With r2SCAN+rVV10, we obtain for AgBr6Cs2Rh (space group Fm-3m) a theoretical Eg^dir of 0.61 eV.
With HSE, we obtain for CoGd4I5 (space group P-1) a theoretical Eg^dir of 0.31 eV.
Calculations on O8P2RbTa (space group C2/m) with HSE yield a theoretical Eg^dir of 5.20 eV, a theoretical band gap in the presence of spin-orbit coupling of 5.02 eV and a theoretical minimum direct band gap with spin-orbit coupling of 5.14 eV.
Calculations on RhSbSe (space group P213) with HSE yield a theoretical Eg^dir of 1.53 eV, a theoretical band gap in the presence of spin-orbit coupling of 1.14 eV and a theoretical minimum direct band gap with spin-orbit coupling of 1.50 eV.
Calculations on Cs6O2Te (space group P31m) with r2SCAN+rVV10 yield a theoretical Eg^dir of 1.81 eV and a theoretical band gap in the presence of spin-orbit coupling of 1.75 eV.
With HSE, we obtain for CrLi3Pu2S6 (space group C2/m) a theoretical Eg^dir of 1.76 eV.
With HSE, we obtain for ordered InSb0.5P0.5 (space group Cm) a theoretical Eg^dir of 0.51 eV, a theoretical band gap in the presence of spin-orbit coupling of 0.40 eV and a theoretical minimum direct band gap with spin-orbit coupling of 0.40 eV.
Calculations on Ag2Se2SnTe (space group Cmc21) with HSE yield a theoretical Eg^dir of 0.75 eV, a theoretical band gap in the presence of spin-orbit coupling of 0.62 eV and a theoretical minimum direct band gap with spin-orbit coupling of 0.62 eV.